First-principles data

[r²SCAN] SrMnAgP (P4/nmm): Sr 4d PDOS at EF (states/eV/Sr atom) = 0.33, Mn 3d PDOS at EF (states/eV/Mn atom) = 0.65, Ag 4d PDOS at EF (states/eV/Ag atom) = 0.020, P 3p PDOS at EF (states/eV/P atom) = 0.036
[r²SCAN] TaNi2Au (I-4m2, no. 119): Ta 5d PDOS at EF (states/eV/Ta atom) = 1.27, Ni 3d PDOS at EF (states/eV/Ni atom) = 0.46, Au 5d PDOS at EF (states/eV/Au atom) = 0.12
[r²SCAN] Sc5Pd4Ag (P4/mmm, no. 123): Sc 3d PDOS at EF (states/eV/Sc atom) = 0.76, Pd 4d PDOS at EF (states/eV/Pd atom) = 0.21, Ag 4d PDOS at EF (states/eV/Ag atom) = 0.063
[r2SCAN+rVV10] La4RhTe3 (P2/c, no. 13): La 5d PDOS at EF (states/eV/La atom) = 0.84, La 4f PDOS at EF (states/eV/La atom) = 0.074, Rh 4d PDOS at EF (states/eV/Rh atom) = 0.15, Te 5s PDOS at EF (states/eV/Te atom) = 0.005, Te 5p PDOS at EF (states/eV/Te atom) = 0.062
[r²SCAN] Co3Ni3Rh2 (Pmmn, no. 59): Co 3d PDOS at EF (states/eV/Co atom) = 0.63, Ni 3d PDOS at EF (states/eV/Ni atom) = 0.72, Rh 4d PDOS at EF (states/eV/Rh atom) = 0.38
[r²SCAN] Ca4ScMg5 (P4/mmm, no. 123): Ca 3d PDOS at EF (states/eV/Ca atom) = 0.78, Sc 3d PDOS at EF (states/eV/Sc atom) = 1.36
[r²SCAN] Ir2ZnSn (I4/mmm, no. 139): Ir 5d PDOS at EF (states/eV/Ir atom) = 0.32, Zn 3d PDOS at EF (states/eV/Zn atom) = 0.011, Sn 5s PDOS at EF (states/eV/Sn atom) = 0.029, Sn 5p PDOS at EF (states/eV/Sn atom) = 0.15
[r²SCAN] V3MoCr2 (P4/mmm, no. 123): V 3d PDOS at EF (states/eV/V atom) = 0.81, Mo 4d PDOS at EF (states/eV/Mo atom) = 0.53, Cr 3d PDOS at EF (states/eV/Cr atom) = 0.62
[r²SCAN] CaHg2 (P6/mmm): Ca 3d PDOS at EF (states/eV/Ca atom) = 0.54, Hg 5d PDOS at EF (states/eV/Hg atom) = 0.008
[r²SCAN] Ba2Pt4CuGe3 (P-4m2, no. 115): Ba 5d PDOS at EF (states/eV/Ba atom) = 0.48, Pt 5d PDOS at EF (states/eV/Pt atom) = 0.36, Cu 3d PDOS at EF (states/eV/Cu atom) = 0.15, Ge 4s PDOS at EF (states/eV/Ge atom) = 0.052, Ge 4p PDOS at EF (states/eV/Ge atom) = 0.61
[r²SCAN] NiIr (R-3m): Ni 3d PDOS at EF (states/eV/Ni atom) = 1.17, Ir 5d PDOS at EF (states/eV/Ir atom) = 0.89
[r²SCAN] Pd7ZnP2Te2 (I4/mmm): Pd 4d PDOS at EF (states/eV/Pd atom) = 0.22, Zn 3d PDOS at EF (states/eV/Zn atom) = 0.011, P 3p PDOS at EF (states/eV/P atom) = 0.48, Te 5s PDOS at EF (states/eV/Te atom) = 0.029, Te 5p PDOS at EF (states/eV/Te atom) = 0.58
[r²SCAN] Y3Ag2Al4 (C2/m, no. 12): Y 4d PDOS at EF (states/eV/Y atom) = 0.90, Ag 4d PDOS at EF (states/eV/Ag atom) = 0.068, Al 3p PDOS at EF (states/eV/Al atom) = 0.26
[r²SCAN] YNi2Cu3 (P6/mmm): Y 4d PDOS at EF (states/eV/Y atom) = 0.50, Ni 3d PDOS at EF (states/eV/Ni atom) = 0.30, Cu 3d PDOS at EF (states/eV/Cu atom) = 0.10
[r2SCAN+rVV10] Na2USe3 (C2/m, no. 12): U 6d PDOS at EF (states/eV/U atom) = 0.053, U 5f PDOS at EF (states/eV/U atom) = 0.83, Se 4p PDOS at EF (states/eV/Se atom) = 0.042
[r²SCAN] Pd3Ag6Au2 (P-1, no. 2): Pd 4d PDOS at EF (states/eV/Pd atom) = 0.27, Ag 4d PDOS at EF (states/eV/Ag atom) = 0.041, Au 5d PDOS at EF (states/eV/Au atom) = 0.073
[r²SCAN] SrCa2Pd2 (P4/mbm, no. 127): Sr 4d PDOS at EF (states/eV/Sr atom) = 0.42, Ca 3d PDOS at EF (states/eV/Ca atom) = 0.21, Pd 4d PDOS at EF (states/eV/Pd atom) = 0.060
[r²SCAN] Ca4ZnGa2 (R-3m, no. 166): Ca 3d PDOS at EF (states/eV/Ca atom) = 0.46, Zn 3d PDOS at EF (states/eV/Zn atom) = 0.016, Ga 4s PDOS at EF (states/eV/Ga atom) = 0.007, Ga 4p PDOS at EF (states/eV/Ga atom) = 1.45
[r²SCAN] NiRh2ZnC (P4/mmm): Ni 3d PDOS at EF (states/eV/Ni atom) = 0.21, Rh 4d PDOS at EF (states/eV/Rh atom) = 0.16, Zn 3d PDOS at EF (states/eV/Zn atom) = 0.002, C 2p PDOS at EF (states/eV/C atom) = 0.044
[r²SCAN] Ni3ZnB (P63/mmc, no. 194): Ni 3d PDOS at EF (states/eV/Ni atom) = 0.62, Zn 3d PDOS at EF (states/eV/Zn atom) = 0.010, B 2p PDOS at EF (states/eV/B atom) = 0.31
[r2SCAN+rVV10] AgSnTe3 (C2/m, no. 12): Ag 4d PDOS at EF (states/eV/Ag atom) = 0.054, Sn 5s PDOS at EF (states/eV/Sn atom) = 0.056, Sn 5p PDOS at EF (states/eV/Sn atom) = 0.054, Te 5s PDOS at EF (states/eV/Te atom) = 0.004, Te 5p PDOS at EF (states/eV/Te atom) = 0.19
[r²SCAN] Zr2VSi2 (P4/mbm, no. 127): Zr 4d PDOS at EF (states/eV/Zr atom) = 0.67, V 3d PDOS at EF (states/eV/V atom) = 1.07, Si 3p PDOS at EF (states/eV/Si atom) = 0.079
[r2SCAN+U] Mg2Fe3O8 (C2/m, no. 12): Fe 3d PDOS at EF (states/eV/Fe atom) = 0.19, O 2p PDOS at EF (states/eV/O atom) = 0.19
[r²SCAN] BaCaMg2In4 (R-3m): Ba 5d PDOS at EF (states/eV/Ba atom) = 0.44, Ca 3d PDOS at EF (states/eV/Ca atom) = 0.27, In 5s PDOS at EF (states/eV/In atom) = 0.047, In 5p PDOS at EF (states/eV/In atom) = 0.28